Computed values

We ran r2SCAN meta-GGA on Ruddlesden–Popper Sr3Ti2O7 (I4/mmm, #139) and found that its compliances at 0 K (S11 + S12) is 3.31 1/TPa, its compliances at 0 K (S13) is -1.12 1/TPa and its compliances at 0 K (S33) is 4.56 1/TPa. We ran r2SCAN meta-GGA on K2SrZn2O4 (C2/m) and found that its rms displacement along one axis at 298 K (K) is 0.127 Å, its rms displacement along one axis at 298 K (Sr) is 0.086 Å, its rms displacement along one axis at 298 K (Zn) is 0.098 Å and its rms displacement along one axis at 298 K (O) is 0.096 Å.